First-principles data

compound	symmetry	functional	maximum local magnetic moment [μ_B]	magnetisation μ_0M [T]	spin polarization ratio at the Fermi energy (absolute value) [%]	energy advantage of parallel spin alignment over the best alternative arrangement [meV per magnetic atom]
FeNi2B	Pnma	DFT (r2SCAN)	2.76	1.01	39	34